Computed values

alpha-cristobalite SiO2 (P41212), (100) surface, 10.1 Å film by DFT-LDA -> electron affinity 4.16 eV [experiment: SiO2 (amorphous): electron affinity = 0.9 eV (300 K, approximate)]
PtSnS₂Se₂ (P2/m), 2D form, thickness 1 layer by DFT-LDA -> electron affinity 4.77 eV
AgHF₂ (R3̄m), (112̄0) face, 3.7-Å-thick slab by GGA-PBEsol -> electron affinity 3.95 eV
HfS3 (P21/m), sheet, 3 layers by PBE+D3(BJ) -> electron affinity 4.84 eV